According to DFT-PBEsol, Zr3Pd4Ge4 in Immm has a mass density of 8.96 g/cm^3, an energy relative to competing phases of 58 meV/atom and a D(E_F) of 0.20 per eV per atom.
At the r2SCAN+rVV10 level, Sr2Bi2S5 in P-3m1 shows a mass density of 5.22 g/cm^3, an energy relative to competing phases of 57 meV/atom and an energy of cohesion of 4.02 eV per atom.